We ran PBE0-D3(BJ)/SMD//B3LYP-D4 on the aqueous cleavage of the Si-O bond of SiF3-OSi(CH3)3 (a cluster model of a silylated oxide or low-k film) by H3PO4 (3 further explicit waters, etchant at 1 mol/L, associative path) (remark: this method missed its lab check; in ωB97M-V/SMD it lies below a neighboring minimum, so is no barrier from that side) and found that its free energy of the H-transfer transition state TS3 relative to the isolated reactants at 25 °C is 28.9 kJ mol⁻¹. When Ti on Ge's site in GeSi3 in P-4m2 (an ordered alloy, with the pure elements as reservoirs) is calculated with DFT-HSE06 (remark: a hybrid suits this metal reservoir poorly; not checked against measurements), the formation energy with the Fermi level at midgap is 2.28 eV, the thermodynamically stable charge state at E$_{F}$ = E$_{VBM}$ + E$_{g}$/2 is 0.00 e and the formation energy (charge 0, Fermi level at VBM) is 2.28 eV. We ran DFT-r2SCAN on the Σ9 (552)/(-1-12)[1-10] asymmetric tilt grain boundary in CsCl-type IrAl (remark: not checked against measurements) and found that its grain boundary energy is 1.64 J/m^2 and its excess volume per area, ΔV/A is 0.49 Å. When attack by H$_{2}$O$_{2}$, with retention of its O–O bond, that ruptures the Ge–O bond of a GeF$_{3}$-OGe(OH)$_{3}$ cluster representing GeO$_{2}$ in aqueous medium (explicit solvation by 3 further H2O, 1 mol dm⁻³ etchant, by an associative mechanism) is calculated with r2SCAN-D4/SMD//B3LYP-D4 (remark: this method missed its lab check; the change with temperature is unreliable), the common logarithm of the transition-state theory (TST) rate per bond per second in 1 molar etchant at 80 °C is 7.1. When an O atom (bonded to 4 In; 3.39 Å from the defect) at an O vacancy (charge +2; the missing O was bonded to 2 In and 1 Zn; nearest metals In at 2.6 Å, In at 2.6 Å, Zn at 2.9 Å, Ga at 3.1 Å and In at 3.5 Å) in amorphous In-Ga-Zn-O (In:Ga:Zn = 3:1:1) is calculated with DFT-r2SCAN (remark: such values missed their lab check; a learned potential made the glass; includes a lasting rearrangement of the glass), the oxygen-17 quadrupolar coupling C_Q is 1.68 MHz and the quadrupole asymmetry parameter η is 0.03. We ran DFT-r2SCAN on an extra Mo atom in amorphous Ni60Nb40 (relaxed from the largest voids, mean over sites) (remark: this method missed its lab check; a learned potential made the glass; some hops end in hardly any well; single hops understate the barrier to diffusion) and found that its minimum single-hop barrier is 1.60 eV. When an O atom (bonded to 1 In and 3 Zn; 2.51 Å from the defect) at an O vacancy (charge 0; the missing O was bonded to 2 In and 3 Zn; nearest metals Zn at 2.0 Å, In at 2.0 Å, Zn at 2.1 Å, In at 2.2 Å and Zn at 2.5 Å) in amorphous In-Zn oxide (In:Zn = 1:2) is calculated with DFT-r2SCAN (remark: such values missed their lab check; a learned potential made the glass; it may ionize in a larger cell), the oxygen-17 quadrupolar coupling C_Q is -1.62 MHz and the quadrupole asymmetry parameter η is 0.13. We ran DFT-r2SCAN on an In atom (bonded to 6 O; 3.92 Å from the defect) at interstitial H (charge -1; as a hydroxyl; nearest metals Ga at 2.4 Å, In at 2.5 Å, In at 2.6 Å, Zn at 2.7 Å and In at 3.0 Å) in amorphous In-Ga-Zn-O (In:Ga:Zn = 2:1:1) (remark: not checked against measurements; a learned potential made the glass; it may ionize in a larger cell; metals trap two of the electrons, and in HSE06 such forms are almost never as stable as charge +1; without the cell's charged background, about 0.2 eV higher per unit of positive charge; with the core hole its sign may differ) and found that its initial-state contribution to the In 1s binding energy shift from the average over In atoms in the defect-free film is -0.04 eV and its initial-state chemical shift of the In 1s XPS binding energy from the same atom's defect-free value is -0.14 eV.